F on the O sublattice at the 180° domain boundary on (010) in polar orthorhombic HfO2 (Pca2_1, No. 29), with the tetragonal pattern kept and the polar layers in register, charge +1, defect at (0.25, 0.75, 0.25) of the non-polar parent's cell, 3-fold O site, one defect per 53 Å² of wall, wall moving with oxygen staying in its cation tetrahedron by LDA on r²SCAN+rVV10 geometries (remark: not checked against measurements) -> ΔE‡ for motion of the undefected domain wall, same area of wall 0.191 eV
wurtzite ZnO with Al replacing Zn at the 180° domain wall on (10-10), the zigzag inversion boundary IDB*, charge +1, one defect per 201 Å² of wall, wall moving held flat by PBEsol on r²SCAN+rVV10 geometries (remark: not checked against measurements) -> ΔE‡ for motion of the undefected domain wall, same area of wall 2.845 eV
vacant O site at the 180° domain wall lying in the (010) plane of the polar o-phase (Pca2₁) of HfO2, with the tetragonal pattern kept and the polar layers in register, charge +2, defect at (0.25, 0.75, 0.25) of the non-polar parent's cell, 3-fold O site, one defect per 53 Å² of wall, wall moving with oxygen staying in its cation tetrahedron by PBEsol on r²SCAN+rVV10 geometries (remark: not checked against measurements) -> ΔE‡ for motion of the undefected domain wall, same area of wall 0.234 eV
Sc substituting for Al paired with an N vacancy at the 180° domain wall on (11-20) in wurtzite AlN, the armchair inversion boundary, charge +1, defect at (0.333, 0.667, 0) and (-0.333, 0.333, 0) of the non-polar parent's cell, one defect per 107 Å² of wall, wall moving held flat by LDA on r²SCAN+rVV10 geometries (remark: not checked against measurements) -> ΔE‡ for motion of the undefected domain wall, same area of wall 1.946 eV
Si on the Hf sublattice at the 180° domain boundary on (010) in polar orthorhombic HfO2 (Pca2_1, No. 29), with the tetragonal pattern kept and the polar layers in register, charge 0, defect at (0, 0, 0) of the non-polar parent's cell, one defect per 53 Å² of wall, wall moving with oxygen staying in its cation tetrahedron by PBEsol on r²SCAN+rVV10 geometries (remark: not checked against measurements) -> ΔE‡ for motion of the undefected domain wall, same area of wall 0.234 eV
wurtzite AlN with Si replacing Al at the 180° domain wall on (21-30), an IDB* with a kink every 2½ cells, whose step moves those kinks, at +2% biaxial strain across the polar axis, charge +1, one defect per 82 Å² of wall by r²SCAN+rVV10 (remark: not checked against measurements) -> ΔE‡ for motion of the undefected domain wall, same area of wall 0.835 eV
Ce on the Hf sublattice at the 180° domain boundary on (100) in polar orthorhombic HfO2 (Pca2_1, No. 29), with the tetragonal pattern kept and the polar layers in register, charge 0, defect at (0, 0, 0) of the non-polar parent's cell, one defect per 51 Å² of wall, wall moving with oxygen staying in its cation tetrahedron by LDA on r²SCAN+rVV10 geometries (remark: not checked against measurements; depends on the cell's width) -> ΔE‡ for motion of the undefected domain wall, same area of wall 0.316 eV
tungsten substituted for niobium at the 180° domain wall on the (11-20) plane of LiNbO3 (space group R3c), the Y wall, charge +1, defect at (0.5, 0.5, 0.5) of the non-polar parent's rhombohedral cell, one defect per 82 Å² of wall by HSE06 on r²SCAN+rVV10 geometries (remark: not checked against measurements) -> ΔE‡ for motion of the undefected domain wall, same area of wall 0.219 eV
Y substituting for Hf paired with an O vacancy at the 180° domain wall on (100) in polar orthorhombic (Pca2₁) Hf0.5Zr0.5O2, with the tetragonal pattern kept and the polar layers in register, cations ordered in planes that alternate along c, charge +1, defect at (0, 0, 0) and (0.25, -0.25, -0.25) of the non-polar parent's cell, 3-fold O site, one defect per 51 Å² of wall, wall moving with oxygen staying in its cation tetrahedron by LDA on r²SCAN+rVV10 geometries (remark: not checked against measurements; depends on the cell's width) -> ΔE‡ for motion of the undefected domain wall, same area of wall 0.293 eV
Y substituting for Zr paired with an O vacancy at the 180° domain wall on (100) in polar orthorhombic (Pca2₁) ZrO2, with the tetragonal pattern kept and the polar layers in register, charge +1, defect at (0, 0, 0) and (0.25, -0.25, 0.25) of the non-polar parent's cell, 3-fold O site, one defect per 51 Å² of wall, wall moving with oxygen staying in its cation tetrahedron by r²SCAN on r²SCAN+rVV10 geometries (remark: not checked against measurements; depends on the cell's width) -> ΔE‡ for motion of the undefected domain wall, same area of wall 0.182 eV
wurtzite ZnO with H replacing O at the 180° domain wall on (21-30), an IDB* with a kink every 2½ cells, whose step moves those kinks, charge +1, one defect per 89 Å² of wall by LDA on r²SCAN+rVV10 geometries (remark: not checked against measurements) -> ΔE‡ for motion of the undefected domain wall, same area of wall 0.524 eV
Al substituting for Zr paired with an O vacancy at the 180° domain wall on (100) in polar orthorhombic (Pca2₁) ZrO2, with the tetragonal pattern reversed and the polar layers in register, charge +1, defect at (0, 0, 0) and (0.25, -0.25, 0.25) of the non-polar parent's cell, 3-fold O site, one defect per 51 Å² of wall, wall moving with oxygen crossing the cation plane by r²SCAN on r²SCAN+rVV10 geometries (remark: not checked against measurements) -> ΔE‡ for motion of the undefected domain wall, same area of wall 0.071 eV
N on the O sublattice at the 180° domain boundary on (010) in polar orthorhombic Hf0.5Zr0.5O2 (Pca2_1, No. 29), with the tetragonal pattern reversed and the polar layers in register, which is locally Pbca, cations ordered in planes that alternate along c, charge -1, defect at (0.25, 0.75, 0.25) of the non-polar parent's cell, 3-fold O site, one defect per 53 Å² of wall, wall moving with oxygen crossing the cation plane by r²SCAN on r²SCAN+rVV10 geometries (remark: not checked against measurements) -> ΔE‡ for motion of the undefected domain wall, same area of wall 0.774 eV
Yb on the Hf sublattice at the 180° domain boundary on (010) in polar orthorhombic Hf0.5Zr0.5O2 (Pca2_1, No. 29), with the tetragonal pattern reversed and the polar layers in register, which is locally Pbca, cations ordered in planes that alternate along c, charge -1, defect at (0, 0, 0) of the non-polar parent's cell, one defect per 53 Å² of wall, wall moving with oxygen crossing the cation plane by PBEsol on r²SCAN+rVV10 geometries (remark: not checked against measurements) -> ΔE‡ for motion of the undefected domain wall, same area of wall 0.729 eV
La in place of Hf at the 180° domain wall on (010) in polar orthorhombic (Pca21) HfO2, with the tetragonal pattern kept and the polar layers in register, charge -1, defect at (0, 0, 0) of the non-polar parent's cell, one defect per 53 Å² of wall, wall moving with oxygen staying in its cation tetrahedron by HSE06 on r²SCAN+rVV10 geometries (remark: not checked against measurements) -> ΔE‡ for motion of the undefected domain wall, same area of wall 0.254 eV
H⁺ bound to O at the 180° (010) domain wall in orthorhombic Pca2_1 ZrO2, with the tetragonal pattern kept and the polar layers in register, charge +1, defect at (0.25, 0.25, 0.25) of the non-polar parent's cell, 4-fold O site, one defect per 54 Å² of wall, wall moving with oxygen staying in its cation tetrahedron by LDA on r²SCAN+rVV10 geometries (remark: not checked against measurements) -> ΔE‡ for motion of the undefected domain wall, same area of wall 0.174 eV
a vacancy of O at the head-to-tail 90° domain wall on (101) in tetragonal PbTiO3, charge +2, defect at (0.5, 0.5, 0) of the non-polar parent's cell, one defect per 89 Å² of wall by r²SCAN+rVV10 (remark: not checked against measurements; a lower bound) -> ΔE‡ for motion of the undefected domain wall, same area of wall 0.043 eV
Si in place of Hf at the head-to-tail 90° domain wall on (011) in polar orthorhombic (Pca21) Hf0.5Zr0.5O2, a twin that exchanges b and c, by the operation (a,c,b), cations ordered in planes that alternate along a, charge 0, defect at (0, 0, 0) of the non-polar parent's cell, one defect per 75 Å² of wall, wall moving with oxygen staying in its cation tetrahedron by LDA on r²SCAN+rVV10 geometries (remark: not checked against measurements) -> ΔE‡ for motion of the undefected domain wall, same area of wall 0.088 eV
wurtzite AlN with Hf replacing Al at the 180° domain wall on (10-10), the zigzag inversion boundary IDB*, charge +1, one defect per 93 Å² of wall, wall moving held flat by PBEsol on r²SCAN+rVV10 geometries (remark: not checked against measurements) -> ΔE‡ for motion of the undefected domain wall, same area of wall 2.868 eV
La on the Zr sublattice at the 180° domain boundary on (100) in polar orthorhombic ZrO2 (Pca2_1, No. 29), with the tetragonal pattern reversed and the polar layers in register, charge -1, defect at (0, 0, 0) of the non-polar parent's cell, one defect per 51 Å² of wall, wall moving with oxygen crossing the cation plane by r²SCAN+rVV10 (remark: not checked against measurements) -> ΔE‡ for motion of the undefected domain wall, same area of wall 0.077 eV
Sc substituting for Ga paired with O substituting for N at the 180° domain wall on (21-30) in wurtzite GaN, an IDB* with a kink every 2½ cells, whose step moves those kinks, charge +1, defect at (0.333, 0.667, 0) and (0.333, 0.667, -0.5) of the non-polar parent's cell, one defect per 87 Å² of wall by r²SCAN+rVV10 (remark: not checked against measurements) -> ΔE‡ for motion of the undefected domain wall, same area of wall 1.138 eV
proton bound to O at the 180° domain wall on (100) in tetragonal BaTiO3, with a and b clamped to SrTiO3, charge +1, defect at (0.5, 0.5, 0) of the non-polar parent's cell, one defect per 65 Å² of wall, wall moving held flat by r²SCAN on r²SCAN+rVV10 geometries (remark: not checked against measurements) -> ΔE‡ for motion of the undefected domain wall, same area of wall 0.312 eV
wurtzite AlN with O replacing N at the 180° domain wall on (21-30), an IDB* with a kink every 2½ cells, whose step moves those kinks, at +4% biaxial strain across the polar axis, charge +1, one defect per 83 Å² of wall by PBEsol on r²SCAN+rVV10 geometries (remark: not checked against measurements) -> ΔE‡ for motion of the undefected domain wall, same area of wall 0.581 eV
Sc in place of Al paired with O in place of N at the 180° domain wall on (21-30) in wurtzite AlN, an IDB* with a kink every 2½ cells, whose step moves those kinks, charge +1, defect at (0.333, 0.667, 0) and (-0.333, 0.333, 0) of the non-polar parent's cell, one defect per 82 Å² of wall by r²SCAN on r²SCAN+rVV10 geometries (remark: not checked against measurements) -> ΔE‡ for motion of the undefected domain wall, same area of wall 1.027 eV